Computed values

barium magnesium phosphide Ba2MgP2 (Cmc2_1), (100) surface plane, 4.4 Å slab by PET-OMat-S (machine-learned potential) -> surface energy per unit area 0.50 J/m^2
AuLa2P2O(110) (C2/m), 8.0 Å slab by HSEsol+SOC -> calculated band gap 0.79 eV
In5PAsSb3 (Imm2) by PBEsol -> compression modulus 49 GPa
lutetium bismuth oxide LuBiO3 (R3c) by SCAN0 -> calculated largest spacing between adjacent energy levels near the Fermi level 5.303 eV, calculated gap between the highest occupied and lowest unoccupied levels 5.303 eV
yttrium hafnium nitride Y5Hf3N8 (R-3m), neutral nitrogen-site vacancy (V_N) (next to 3 Hf and 3 Y), 32-atom cell, chemical potentials of the pure elements by TM (remark: doubtful: it includes the strain energy of another functional's geometry) -> ΔEf 4.19 eV
AsP3 (R3) by HSE06 -> calculated largest spacing between adjacent energy levels near the Fermi level 1.779 eV, calculated gap between the highest occupied and lowest unoccupied levels 1.779 eV
A15 Cr, substitutional vanadium atom (14-fold site), 1/32 substitution by PBEsol -> substitution energy E_sub -0.15 eV
WNb2S4Se2 (Cm), nanosheet, 2-layer by LDA (remark: doubtful) -> E_vac − EF 6.16 eV
Hf-Zr-Ag compound HfZrAg (P4/nmm), lead replacing silver (Pb_Ag), 1/8 substitution by r2SCAN+SOC -> average DOS within approximately ±0.4 eV of the Fermi level 0.856 states/eV per atom
Sc2AsPO8 (Amm2) by r2SCAN -> cell volume per atom 12.3 A^3/atom
rubidium copper zirconium sulfide Rb2Cu2ZrS4 (P-1), radium replacing rubidium (Ra_Rb), 1/6 substitution by HSE06 -> calculated largest spacing between adjacent energy levels near the Fermi level 0.739 eV, calculated gap between the highest occupied and lowest unoccupied levels 0.000 eV
Mo4WS4Se6, arsenic replacing sulfur (As_S) (site 4 of 4) in a sheet, 25% As substitution by HSE06 (remark: doubtful) -> max. atomic spin moment ms 0.000 μ_B
Al2ZnGeN4 (I-42m), bismuth replacing germanium (Bi_Ge), 1/5 substitution by LDA -> M_tot per cell 0.925 μ_B, max. atomic spin moment ms 0.135 μ_B
AlSeI (C2/m), sulfur replacing iodine (S_I), 1/12 substitution by HSE06+D3(BJ) (remark: doubtful: the run may have ended in a false, metastable or unconverged electronic or spin state) -> calculated largest spacing between adjacent energy levels near the Fermi level 1.805 eV, M_tot per cell 0.980 μ_B, max. atomic spin moment ms 0.295 μ_B
palladium selenide Pd5Se (C2/m), (010) surface plane, 10.8 Å slab by HISS -> calculated band gap 0.00 eV
WFe2Al (P4/mmm), (110) surface, 8.1 Å film by PBEsol -> average DOS within approximately ±0.2 eV of the Fermi level 0.695 states/eV per atom
Pt4Pd3 (Immm), neutral Pt vacancy (next to 5 Pd and 7 Pt), 35-atom cell by r2SCAN+SOC -> average DOS within approximately ±0.4 eV of the Fermi level 1.427 states/eV per atom
ZrTiAs (I4/mmm), (100) surface, 3.7 Å film by HSE06 -> calculated band gap 0.00 eV
Zr2B (R3m), (11-20) surface, 6.3 Å film by HSE06 -> calculated band gap 0.00 eV
cesium ruthenium arsenide CsRu2As2 (I4/mmm) by HSE06 -> cell volume per atom 24.5 A^3/atom
ordered In0.5Ga0.5O(11-20) (R-3m), 9.0 Å slab by r2SCAN+D3(BJ)-ATM -> electron affinity (EA) 4.21 eV
Zr-Cu-Ga compound ZrCuGa (Pnma), (100) surface plane, 6.5 Å slab by LDA (remark: doubtful: it includes the strain energy of another functional's geometry) -> surface energy per unit area 2.29 J/m^2
iron oxide Fe3O4 (I4_1/amd), indium replacing iron (In_Fe) (6-fold site), 1/12 substitution by r2SCAN -> average DOS within approximately ±0.4 eV of the Fermi level 0.430 states/eV per atom, DOS spin polarization near EF -99.96 %, M_tot per cell 51 μ_B, max. atomic spin moment ms 3.936 μ_B
Al6PAs5(100) (C2), 6.0 Å slab by r2SCAN -> E_vac − E_VBM 5.71 eV
CaCuO2 (P4/mmm), Ir substituting for Cu, 1 in 8 by PBEsol -> average DOS within approximately ±0.4 eV of the Fermi level 0.262 states/eV per atom, DOS spin polarization near EF -9.45 %, M_tot per cell 1.586 μ_B, max. atomic spin moment ms 0.725 μ_B
Hf2TaS4Se2 (P-3m1), Cl substituting for S (site 2 of 2), 1 in 16 by LDA -> average DOS within approximately ±0.4 eV of the Fermi level 0.326 states/eV per atom
AuSn3Sb2 (I4/mmm), In substituting for Sn (next to 4 Au and 2 Sb), 1 in 15 by MACE-MPA-0 (machine-learned potential) -> substitution energy E_sub -0.04 eV
MoWGe2Si2 (P4/mmm), neutral silicon antisite on the molybdenum site (Si_Mo), 24-atom cell, chemical potentials of the pure elements by r2SCAN -> ΔEf 5.19 eV
Y-Au-Ag compound Y3Au2Ag3 (P-62m), (10-10) surface plane, 12.8 Å slab by PBEsol -> E_vac − EF 3.55 eV
Lu4Te2SeS (P2/m) by PBEsol -> compression modulus 83 GPa
sodium lithium telluride NaLiTe (Pnma), (010) surface plane, 11.4 Å slab by rSCAN -> E_vac − E_VBM 4.95 eV
tantalum niobium titanium carbide Ta4Nb2TiC7 (Cm), neutral niobium-site vacancy (V_Nb) (site 1 of 2), 42-atom cell, chemical potentials of the pure elements by optB88-vdW (remark: doubtful: it includes the strain energy of another functional's geometry) -> ΔEf 3.72 eV